Computed values

Compound; Case; Method; Remark; E(0/-2) − E_V in terms of the 4H-SiC valence band edge [eV]
near-interfacial O_i defect in the SiO₂-on-4H-SiC(112̄0) structure; 1.7 Å into the 4H-SiC from interface 2, bonded to 3 Si at charge +2, bonded to 1 C + 1 Si at charge -2; r2SCAN meta-GGA; "one site in one model; includes a wider rearrangement of the stack; the same calculation in HSE06 missed its lab check"; 2.53